the gas-phase ion-pair formation e⁻ + ZnMe(CF3) → ZnMe⁺ + CF3⁻ + e⁻
functional: r2SCAN-D4//ωB97X-D3(BJ)
remark: not checked against measurements
0 K thermochemical threshold energy: 8.93 eV

pristine Rh(111), surface Rh atom (bonded to 9 Rh, and to O of the adsorbate; level with the adsorbate-free surface's top heavy atom) beside intact adsorbed RuO4, coverage 1.01 per nm²
functional: r2SCAN ΔSCF on r2SCAN+rVV10 geometries
remark: its lab check passed, but had no case like this; partly dissociated, with a bond stretched by over 18%; at best metastable, as a reacted form is lower
Rh 3d5/2 binding energy (referenced to the Fermi level, calibrated to one measured line): 306.78 eV
Rh 3d5/2 core-level shift with respect to the substrate line: -0.44 eV
Rh 3d5/2 initial-state shift vs. the substrate line: -0.44 eV
final-state term of ΔEB(Rh 3d5/2) relative to the substrate peak: 0.00 eV

Ti(0001) slab with a single Hf-for-Ti substitution at 4.5 Å depth
functional: RPBE on rescaled rev-vdW-DF2 geometries
remark: the same calculation in rev-vdW-DF2 missed its lab check on pure metals; magnetic, but relaxed without spin
reaction energy ΔE for host + Hf(s) → Hf-substituted host + Ti(s): 0.13 eV

a-InGaZnO4 (cooling rate 270 K/ps), In atom (bonded to 5 O; 3.57 Å from the defect) at interstitial H (charge +1; as a hydroxyl; nearest metals Zn at 2.6 Å, In at 2.6 Å, In at 2.7 Å, Ga at 3.4 Å and Ga at 3.4 Å)
functional: r2SCAN
remark: such values missed their lab check, which had only other elements; a learned potential made the glass; the sign means little, as η is near 1
¹¹⁵In C_Q: 207 MHz
EFG asymmetry parameter η: 0.91

adsorbate-free wurtzite-type ZnO(10-10), N atom (in C6H18HfN3; bonded to 2 C and Hf) of the adsorbed product of the step Hf(NMe2)4 → Hf(NMe2)3* + NMe2*, coverage 0.75 per nm²
functional: r2SCAN ΔSCF on r2SCAN+rVV10 geometries
remark: its lab check passed, but had no case like this; the product may have lower forms
BE(N 1s) relative to E_vac of the surface prior to adsorption (single-line experimental calibration): 402.87 eV

LaNiSb (P6_3/mmc), r2SCAN structure
functional: LAK
specific Sharvin conductance, (0001) plane: 0.109 ×10¹⁵ S/m²
specific Sharvin conductance, (10-10) plane: 0.215 ×10¹⁵ S/m²
specific Sharvin conductance, (11-20) plane: 0.212 ×10¹⁵ S/m²
specific Sharvin conductance, (10-11) plane: 0.206 ×10¹⁵ S/m²

W(110) with a terrace F density of 3.5 per nm², etch step *WF3 + *F → WF4(g) (the W is an adatom, and takes F from the terrace), 1.13 nm² cell
functional: rev-vdW-DF2//r2SCAN+rVV10
remark: not checked against measurements
energy barrier: 0.94 eV
ETS − E_products(ads): 0.73 eV

HfO2:Lu (12.5 cat%) in the monoclinic P21/c phase with compensating V_O on 3.12% of sites, stress-free, one quasi-random Hf28Lu4O62 cell
functional: HSE06
remark: not checked against measurements
shortest pseudocubic lattice parameter: 5.176 Å
intermediate axis length of the pseudocubic unit cell: 5.183 Å
maximum pseudocubic lattice parameter: 5.330 Å

NH2NH(ads) on Cu(111)
functional: RPBE//rev-vdW-DF2
remark: the same calculation in rev-vdW-DF2 missed its lab check
reaction energy of formation from gaseous NH3 and gaseous H2: 2.31 eV

an antiparallel bilayer of HfS2 on ZrS2 in AbC AcB stacking, sites lettered from the bottom, anions in capitals, strained to a common lattice
functional: HSE06 on r2SCAN+rVV10 geometries
remark: not checked against measurements
energy of the valence band top at the Gamma point measured from the vacuum level above: -7.017 eV
fraction of the VBM probability density in layer 1 from the bottom: 74 %
fraction of the VBM probability density in layer 2 from the bottom: 26 %
CBM energy at the M point referenced to the top-surface vacuum level: -5.101 eV
projected weight of the lowest-energy conduction band state on layer 1 from the bottom: 99 %
projected weight of the lowest-energy conduction band state on layer 2 from the bottom: 1 %

reaction Sc(acac)3* → Sc(acac)2* + acac* on Al/Sc-terminated Al3Sc(111), acac: acetylacetonate
functional: rev-vdW-DF2
remark: DFT didn't follow the whole path
r(Sc···O) of the scissile bond in the transition structure: 3.33 Å
modulus of the imaginary harmonic frequency of the transition structure on a rigid slab: 48 cm⁻¹
Q_ads^TS (Bader, net): -2.63 e
E_ZPE(TS) − E_ZPE(IS): -0.02 eV

Si replacing a host Hf atom at the head-to-tail 90° domain wall lying in the (011) plane of orthorhombic HfO2 (Pca2_1, No. 29), a twin that exchanges b and c, by the operation (a,c,b), charge 0, defect at (0.5, 0.5, 0) of the non-polar parent's cell, one defect per 74 Å² of wall, wall moving with oxygen staying in its cation tetrahedron
functional: r2SCAN on r2SCAN+rVV10 geometries
remark: not checked against measurements
DW migration barrier, defect-free, same wall area: 0.064 eV

aqueous conversion of [Zn(C2H7NO)(OH)(H2O)]⁺ (distorted tetrahedral, singlet, ligand bound by 1 alcohol OH and 1 amine N, protonated at coordinated alcohol O) to [Zn(C2H7NO)(OH)(H2O)3]⁺ (trigonal bipyramidal, singlet, ligand bound by 1 amine N, protonated at alcohol O), balanced by liquid water; ligand, in any protonation state: ethanolamine
functional: PBE0-D3(BJ)/SMD//B3LYP-D4 with no outer waters
remark: not checked against measurements
standard Gibbs energy change (ΔG°, 25 °C): 12.7 kJ/mol

gas-phase ion-pair formation e⁻ + SiMe3(O2CH) → SiMe3⁺ + O2CH⁻ + e⁻
functional: B2GP-PLYP-D3(BJ)//ωB97X-D3(BJ)
remark: not checked against measurements
0 K thermochemical threshold energy: 8.06 eV

Ti-substituted Pca2₁ Hf0.5Zr0.5O2, 12.5% of cation sites, stress-free, one quasi-random Hf14Zr14Ti4O64 cell
functional: r2SCAN+rVV10
remark: not checked against measurements
unit-cell dimension a: 5.236 Å
cell parameter b: 4.996 Å
unit-cell dimension along the c axis: 5.036 Å

an isolated pair of neutral Cl and Rb atoms, lowest electronic state found, relative to the separate atoms
functional: scalar-relativistic ωB97M-V
remark: not checked against measurements
interaction potential at an internuclear distance of 1.8 Å: 4.848 eV
interaction potential at an internuclear distance of 2 Å: -0.018 eV
interaction potential at an internuclear distance of 2.2 Å: -2.587 eV